DFT results

GW (G0W0@r2SCAN) run on Sc2Te3 (scandium sesquitelluride) (space group R-3, rhombohedral) finished: calculated VBM–CBM gap = 1.36 eV